DFT results

HgAg2GeTe4 (I-4, no. 82), temperature: 300 by Boltzmann equation in PET-MAD, on a structure that the potential relaxed and DFT didn't -> mean width of the phonons, as a share of their frequency, at 300 K by the Boltzmann equation in a learned potential 8.24 %
Tl2BeGeTe4 (I-42m), temperature: 300 by Boltzmann equation in PET-MAD, on a structure that the potential relaxed and DFT didn't -> mean width of the phonons, as a share of their frequency, at 300 K by the Boltzmann equation in a learned potential 22.62 %